Simulation summary

## CuPtRhS4 [Imma, No. 74]
r2SCAN results
Cu a-axis RMS displacement at 298 K: 0.104 angstrom
rms vibrational amplitude of Cu in the b direction at 298 K: 0.091 angstrom
rms vibrational amplitude of copper in the c direction at 298 K: 0.097 angstrom
Pt a-axis RMS displacement at 298 K: 0.062 angstrom
rms vibrational amplitude of Pt in the b direction at 298 K: 0.057 angstrom
rms vibrational amplitude of platinum in the c direction at 298 K: 0.061 angstrom

## Be2Te3Zn [Cc, No. 9]
r2SCAN results
Zn a-axis RMS displacement at 298 K: 0.107 angstrom
rms vibrational amplitude of Zn in the b direction at 298 K: 0.107 angstrom
rms vibrational amplitude of zinc in the c direction at 298 K: 0.109 angstrom
Be a-axis RMS displacement at 298 K: 0.105 angstrom
rms vibrational amplitude of Be in the b direction at 298 K: 0.104 angstrom
rms vibrational amplitude of beryllium in the c direction at 298 K: 0.105 angstrom

## CaB2O4 [Pbcn]
r2SCAN results
Ca a-axis RMS displacement at 298 K: 0.084 angstrom
rms vibrational amplitude of Ca in the b direction at 298 K: 0.090 angstrom
rms vibrational amplitude of calcium in the c direction at 298 K: 0.090 angstrom
B a-axis RMS displacement at 298 K: 0.076 angstrom
rms vibrational amplitude of B in the b direction at 298 K: 0.072 angstrom
rms vibrational amplitude of boron in the c direction at 298 K: 0.107 angstrom

## Na2O4Se [Fddd, No. 70]
r2SCAN results
O a-axis RMS displacement at 298 K: 0.133 angstrom
rms vibrational amplitude of O in the b direction at 298 K: 0.135 angstrom
rms vibrational amplitude of oxygen in the c direction at 298 K: 0.126 angstrom

## BaCa2Si3O9 [P-1]
r2SCAN results
Si a-axis RMS displacement at 298 K: 0.072 angstrom
rms vibrational amplitude of Si in the b direction at 298 K: 0.075 angstrom
rms vibrational amplitude of silicon in the c direction at 298 K: 0.071 angstrom
O a-axis RMS displacement at 298 K: 0.092 angstrom
rms vibrational amplitude of O in the b direction at 298 K: 0.097 angstrom
rms vibrational amplitude of oxygen in the c direction at 298 K: 0.089 angstrom

## Ge3Mn2O8 [C2/m, No. 12]
r2SCAN+U results
Mn a-axis RMS displacement at 298 K: 0.073 angstrom
rms vibrational amplitude of Mn in the b direction at 298 K: 0.073 angstrom
rms vibrational amplitude of manganese in the c direction at 298 K: 0.078 angstrom
Ge a-axis RMS displacement at 298 K: 0.067 angstrom
rms vibrational amplitude of Ge in the b direction at 298 K: 0.057 angstrom
rms vibrational amplitude of germanium in the c direction at 298 K: 0.057 angstrom

## Co2InZr2 [P4/mbm, No. 127]
r2SCAN results
rms vibrational amplitude of zirconium in the c direction at 298 K: 0.067 angstrom
rms thermal displacement of Zr atoms normal to the c axis at 298 K: 0.075 angstrom
rms vibrational amplitude of cobalt in the c direction at 298 K: 0.090 angstrom
rms thermal displacement of Co atoms normal to the c axis at 298 K: 0.072 angstrom
rms vibrational amplitude of indium in the c direction at 298 K: 0.086 angstrom
rms thermal displacement of In atoms normal to the c axis at 298 K: 0.073 angstrom

## CaCsO9P3 [Pnma, No. 62]
r2SCAN results
P a-axis RMS displacement at 298 K: 0.108 angstrom
rms vibrational amplitude of P in the b direction at 298 K: 0.098 angstrom
rms vibrational amplitude of phosphorus in the c direction at 298 K: 0.097 angstrom
O a-axis RMS displacement at 298 K: 0.141 angstrom
rms vibrational amplitude of O in the b direction at 298 K: 0.140 angstrom
rms vibrational amplitude of oxygen in the c direction at 298 K: 0.127 angstrom

## Cu2O [I41/amd]
r2SCAN results
rms vibrational amplitude of copper in the c direction at 298 K: 0.174 angstrom
rms thermal displacement of Cu atoms normal to the c axis at 298 K: 0.106 angstrom
rms vibrational amplitude of oxygen in the c direction at 298 K: 0.175 angstrom
rms thermal displacement of O atoms normal to the c axis at 298 K: 0.086 angstrom

## GdY3V4O16 [C222]
r2SCAN results
Gd a-axis RMS displacement at 298 K: 0.063 angstrom
rms vibrational amplitude of Gd in the b direction at 298 K: 0.070 angstrom
rms vibrational amplitude of gadolinium in the c direction at 298 K: 0.070 angstrom
Y a-axis RMS displacement at 298 K: 0.066 angstrom
rms vibrational amplitude of Y in the b direction at 298 K: 0.071 angstrom
rms vibrational amplitude of yttrium in the c direction at 298 K: 0.071 angstrom

## Ca2NbO6Y [P21/c, No. 14]
r2SCAN results
Ca a-axis RMS displacement at 298 K: 0.088 angstrom
rms vibrational amplitude of Ca in the b direction at 298 K: 0.082 angstrom
rms vibrational amplitude of calcium in the c direction at 298 K: 0.094 angstrom
Y a-axis RMS displacement at 298 K: 0.068 angstrom
rms vibrational amplitude of Y in the b direction at 298 K: 0.064 angstrom
rms vibrational amplitude of yttrium in the c direction at 298 K: 0.070 angstrom

## Nd2O5Si [P21/c, No. 14]
r2SCAN results
O a-axis RMS displacement at 298 K: 0.085 angstrom
rms vibrational amplitude of O in the b direction at 298 K: 0.090 angstrom
rms vibrational amplitude of oxygen in the c direction at 298 K: 0.084 angstrom

## KNOF2 [Pnma]
r2SCAN results
K a-axis RMS displacement at 298 K: 0.165 angstrom
rms vibrational amplitude of K in the b direction at 298 K: 0.144 angstrom
rms vibrational amplitude of potassium in the c direction at 298 K: 0.166 angstrom
N a-axis RMS displacement at 298 K: 0.168 angstrom
rms vibrational amplitude of N in the b direction at 298 K: 0.166 angstrom
rms vibrational amplitude of nitrogen in the c direction at 298 K: 0.184 angstrom

## CuEuO2 [R-3m, No. 166]
r2SCAN results
rms vibrational amplitude of europium in the c direction at 298 K: 0.107 angstrom
rms thermal displacement of Eu atoms normal to the c axis at 298 K: 0.073 angstrom
rms vibrational amplitude of copper in the c direction at 298 K: 0.084 angstrom
rms thermal displacement of Cu atoms normal to the c axis at 298 K: 0.134 angstrom
rms vibrational amplitude of oxygen in the c direction at 298 K: 0.089 angstrom
rms thermal displacement of O atoms normal to the c axis at 298 K: 0.098 angstrom

## F6InNi [P-1, No. 2]
r2SCAN+U results
F a-axis RMS displacement at 298 K: 0.111 angstrom
rms vibrational amplitude of F in the b direction at 298 K: 0.114 angstrom
rms vibrational amplitude of fluorine in the c direction at 298 K: 0.115 angstrom

## FO2Sb [C2/c, No. 15]
r2SCAN results
F a-axis RMS displacement at 298 K: 0.086 angstrom
rms vibrational amplitude of F in the b direction at 298 K: 0.092 angstrom
rms vibrational amplitude of fluorine in the c direction at 298 K: 0.106 angstrom

## S4Sr2V [Pnn2, No. 34]
r2SCAN+rVV10 results
S a-axis RMS displacement at 298 K: 0.123 angstrom
rms vibrational amplitude of S in the b direction at 298 K: 0.125 angstrom
rms vibrational amplitude of sulfur in the c direction at 298 K: 0.121 angstrom

## Na5O6U [C2/m, No. 12]
r2SCAN results
Na a-axis RMS displacement at 298 K: 0.137 angstrom
rms vibrational amplitude of Na in the b direction at 298 K: 0.107 angstrom
rms vibrational amplitude of sodium in the c direction at 298 K: 0.136 angstrom
U a-axis RMS displacement at 298 K: 0.069 angstrom
rms vibrational amplitude of U in the b direction at 298 K: 0.069 angstrom
rms vibrational amplitude of uranium in the c direction at 298 K: 0.069 angstrom

## CaGaO(BO3) [Ccc2]
r2SCAN results
B a-axis RMS displacement at 298 K: 0.087 angstrom
rms vibrational amplitude of B in the b direction at 298 K: 0.094 angstrom
rms vibrational amplitude of boron in the c direction at 298 K: 0.091 angstrom
O a-axis RMS displacement at 298 K: 0.109 angstrom
rms vibrational amplitude of O in the b direction at 298 K: 0.114 angstrom
rms vibrational amplitude of oxygen in the c direction at 298 K: 0.095 angstrom

## olivine-type Mn2S4Si [Pnma, No. 62]
r2SCAN results
S a-axis RMS displacement at 298 K: 0.096 angstrom
rms vibrational amplitude of S in the b direction at 298 K: 0.097 angstrom
rms vibrational amplitude of sulfur in the c direction at 298 K: 0.088 angstrom

## AgLaSe3Sn [P21/m, No. 11]
r2SCAN+rVV10 results
Sn a-axis RMS displacement at 298 K: 0.131 angstrom
rms vibrational amplitude of Sn in the b direction at 298 K: 0.119 angstrom
rms vibrational amplitude of tin in the c direction at 298 K: 0.137 angstrom
Se a-axis RMS displacement at 298 K: 0.113 angstrom
rms vibrational amplitude of Se in the b direction at 298 K: 0.100 angstrom
rms vibrational amplitude of selenium in the c direction at 298 K: 0.108 angstrom

## grandidierite (Al3BMgO9Si)
r2SCAN results
Si a-axis RMS displacement at 298 K: 0.053 angstrom
rms vibrational amplitude of Si in the b direction at 298 K: 0.057 angstrom
rms vibrational amplitude of silicon in the c direction at 298 K: 0.059 angstrom
B a-axis RMS displacement at 298 K: 0.080 angstrom
rms vibrational amplitude of B in the b direction at 298 K: 0.057 angstrom
rms vibrational amplitude of boron in the c direction at 298 K: 0.055 angstrom

## Al3Er3Ge2Ni [P-62m, No. 189]
r2SCAN results
rms vibrational amplitude of erbium in the c direction at 298 K: 0.070 angstrom
rms thermal displacement of Er atoms normal to the c axis at 298 K: 0.072 angstrom
rms vibrational amplitude of nickel in the c direction at 298 K: 0.073 angstrom
rms thermal displacement of Ni atoms normal to the c axis at 298 K: 0.087 angstrom
rms vibrational amplitude of aluminum in the c direction at 298 K: 0.081 angstrom
rms thermal displacement of Al atoms normal to the c axis at 298 K: 0.080 angstrom

## LaO6PtSb [P312, No. 149]
r2SCAN results
rms vibrational amplitude of lanthanum in the c direction at 298 K: 0.066 angstrom
rms thermal displacement of La atoms normal to the c axis at 298 K: 0.081 angstrom
rms vibrational amplitude of platinum in the c direction at 298 K: 0.068 angstrom
rms thermal displacement of Pt atoms normal to the c axis at 298 K: 0.055 angstrom
rms vibrational amplitude of antimony in the c direction at 298 K: 0.070 angstrom
rms thermal displacement of Sb atoms normal to the c axis at 298 K: 0.058 angstrom